Compound  Symmetry  System  Method  Result
orthorhombic IrCo₃  #36  (001) biaxial strain, ε = +1.6%  PBE  cell parameter a 8.424 Å; cell length b 5.217 Å; c-axis lattice parameter 4.445 Å; density ρ 12.55 g/cm^3; mean nearest-neighbour distance 2.554 Å; shortest Co–X distance (X in the first shell) 2.551 Å
tetragonal Bi₂RuFeO₆  #123  under an applied pressure of 8 GPa  PBE  cell parameter a 3.856 Å; c-axis lattice parameter 7.865 Å; density ρ 9.527 g/cm^3; mean nearest-neighbour distance 2.080 Å; avg. NN distance at the Fe site (6 neighbors) 1.934 Å